- Co6Sn2B in Fm-3m: DFT (r2SCAN) ρ 9.38 g/cm3, energy above the lowest-energy combination of other phases 153 meV/atom, energy of cohesion 4.47 eV per atom, total DOS at the Fermi energy 0.61 per eV per atom
- Tl₃S₂ in Pm, (10-1) slab: r2SCAN+rVV10 surface energy per unit area 0.29 J/m^2
- Mn₂Ga₅ in P4/mbm: the RPA on formation and cohesion (on r2SCAN's orbitals) RPA cohesive energy 2.79 eV per atom
- orthorhombic perovskite CaZrO₃: hybrid DFT (HSE06) E_form -3.42 eV per atom [lab value: formation enthalpy = -1765.2 kJ/mol (298 K)]
- Sr₂(O₂)F₂ in C2/m: TASK TASK-calculated energy separation between the lowest direct gap and the fundamental gap 0.11 eV
- elpasolite Rb₂NaGaF₆: DFT (r2SCAN) net magnetic moment μ 0.00 μB/atom
- ordered Ga₀.₅Al₀.₅As₀.₅P₀.₅ in R3m: DFT (r2SCAN) bulk modulus B0 82 GPa
- Mg₃WN₄ in Pmn2₁, (010) slab: DFT (r2SCAN) IP 4.78 eV